Computed values

At the DFT-PBEsol level, In4P2AsSb (P3m1, trigonal) shows a theoretical E_gap of 0.00 eV. According to DFT-r2SCAN, the (100) facet of tungsten titanium silicide WTiSi2 (Pmn21, orthorhombic) (7.9 Å thick film) has a theoretical E_gap of 0.00 eV.